formula & symmetry & case & theory & remark & result \\
\hline
BaIrGa2 & P63/mmc & - & WC & - & average DOS within approximately ±0.2 eV of the Fermi level 0.790 states/eV per atom \\
Au$_{5}$Pt & P$\bar{6}$2m & - & HSE & - & average DOS within approximately ±0.2 eV of the Fermi level 0.248 states/eV per atom \\
GaZnNi$_{4}$Hf$_{2}$ & P$\bar{3}$m1 & - & LDA & - & average DOS within approximately ±0.2 eV of the Fermi level 0.640 states/eV per atom \\
AuNi$_{4}$Hf & F$\bar{4}$3m & - & LDA & - & average DOS within approximately ±0.2 eV of the Fermi level 0.612 states/eV per atom \\
W3Ag2Ni & P4/mmm & - & HSE03 & - & average DOS within approximately ±0.2 eV of the Fermi level 0.637 states/eV per atom; modulus of rigidity (Hill average) 68.25 GPa; VRH-averaged elastic modulus E 185.7 GPa; single-crystal elastic constant C11 441.2 GPa; single-crystal elastic constant C12 119.0 GPa; single-crystal elastic constant C13 150.2 GPa \\
IrFeSc$_{2}$ & P4/mmm & - & MN15-L & - & average DOS within approximately ±0.2 eV of the Fermi level 0.860 states/eV per atom; mean Fermi speed 3.029 10⁵ m/s; degree of spin polarisation around E$_{F}$ -67.20 %; largest local magnetic moment (spin contribution) 2.723 μ_B \\
bismuth monotelluride (BiTe) & Fm$\bar{3}$m & (001)-plane biaxial strain: +1.5%, cell clamped out of plane & OFR2 & - & average DOS within approximately ±0.2 eV of the Fermi level 0.818 states/eV per atom; mean Fermi speed 11.26 10⁵ m/s; energy difference ΔE with respect to the unstrained lattice 6.527 meV/atom; ⟨σ$_{∥}$⟩ (tension positive) 1.995 GPa \\
Mn2AgAl3 & P4/mmm & -4.5% uniaxial strain along [001] & r²SCAN & - & average DOS within approximately ±0.2 eV of the Fermi level 0.331 states/eV per atom; degree of spin polarisation around E$_{F}$ -8.81 %; largest local magnetic moment (spin contribution) 3.049 μ_B \\
Zr2PbP & P63/mmc & - & LAK & doubtful: the average over energy may be far from the value at the Fermi level itself, and can even change the other way & average DOS within approximately ±0.2 eV of the Fermi level 0.708 states/eV per atom \\
Pd$_{2}$Ge & P6$_{3}$/mmc & - & HSE & - & average DOS within approximately ±0.2 eV of the Fermi level 0.355 states/eV per atom \\
Ni$_{2}$RuSi$_{2}$ & I4/mmm & - & r²SCAN & - & average DOS within approximately ±0.2 eV of the Fermi level 0.412 states/eV per atom \\
Zr$_{2}$TiMo$_{2}$N$_{5}$ & R3m & - & SCAN+rVV10 & - & average DOS within approximately ±0.2 eV of the Fermi level 0.492 states/eV per atom \\